DFT results

WNbSi₂ (P4mm) was studied in PBEsol+DMFT, where its largest paramagnetic-state d-shell local moment at long times equals 0.055 μ_B, its highest instantaneous on-site magnetic moment of the d electrons equals 1.704 μ_B and its mass enhancement factor equals 1.040.
Within PBEsol+DMFT, BaMn₂Bi₂O (P4/mmm) is found to have a largest paramagnetic-state d-shell local moment at long times of 3.704 μ_B and a highest instantaneous on-site magnetic moment of the d electrons of 3.855 μ_B.